harmonic transition-state theory on rev-vdW-DF2 run on surface reaction SiCl_ads → Cl_ads + Si_ads on the mixed Ni–Si termination of NiSi(111) (remark: this method missed its lab check on barriers) finished: log10 of the forward rate coefficient in s⁻¹ at 200 °C = 5.4, log10 of the forward rate coefficient in s⁻¹ at 300 °C = 6.6, log10 of the forward rate coefficient in s⁻¹ at 400 °C = 7.4, log10 of the reverse rate constant in s⁻¹ at 300 °C, per site at unit coverages = 3.3
r²SCAN+rVV10 run on anatase-type TiO2 with Ti-site co-doping by 2 Al and 2 Sb per 8 formula units, energetically most favorable arrangement found, stress-free cell (C2/m) (remark: not checked against measurements) finished: average Ti–ligand bond length = 1.947 angstrom, smallest nearest-neighbor distance around Ti = 1.883 angstrom, effective coordination number (ECN) of titanium = 5.9, largest deviation of Ti from its ideal lattice site = 0.06 angstrom, average Al–ligand bond length = 1.903 angstrom, smallest nearest-neighbor distance around Al = 1.855 angstrom
CCSD(T)//ωB97X-D3(BJ) run on gas-phase dissociative electron attachment e⁻ + NEtMe2 → CH2NMe2 + CH3⁻, parent molecule: ethyldimethylamine (remark: not checked against measurements) finished: 0 K thermochemical limit for the reaction = 3.37 eV
optB86b-vdW on r²SCAN geometries run on Zr (space group P63/mmc), W migration by the vacancy mechanism, on Zr's site, paired with a vacancy of Zr (remark: the same calculation in r2SCAN missed its lab check on differences between solutes) finished: diffusion activation energy at the equilibrium vacancy concentration = 2.76 eV, activation energy of diffusion at a fixed vacancy concentration = 0.60 eV
RPBE//rev-vdW-DF2 run on *CH3CHCH2 → *CH3CHCH + *H on C54-TiSi2(111) (Si-terminated) finished: ETS − E(gas-phase reactant) = 0.96 eV
scalar-relativistic Hartree-Fock run on an isolated pair of neutral Mn and Pt atoms, lowest electronic state found, relative to the separate atoms (remark: not checked against measurements; lacks spin-orbit coupling, which matters here) finished: pair potential V(r) at r = 1 Å = 151.9 eV, pair potential V(r) at r = 1.1 Å = 95.55 eV, pair potential V(r) at r = 1.2 Å = 61.77 eV, pair potential V(r) at r = 1.3 Å = 41.41 eV, pair potential V(r) at r = 1.4 Å = 27.44 eV, pair potential V(r) at r = 1.5 Å = 18.16 eV
optB88-vdW//rev-vdW-DF2 run on reaction Pt(Cp)* → Pt(cyclo[CCHCHCHCH])* + H* on Si-terminated PtSi(011) (axes b < a < c) (remark: this method puts whole depositions too far uphill) finished: energy change of the surface reaction, each species adsorbed on its own = -0.26 eV
PBE0-D3(BJ)//ωB97X-D3(BJ) run on fragmentation of gaseous Al(NH3) into Al⁻ and NH3 upon electron attachment (remark: not checked against measurements; a structure keeps a stray imaginary mode) finished: 0 K thermochemical limit for the reaction = 0.07 eV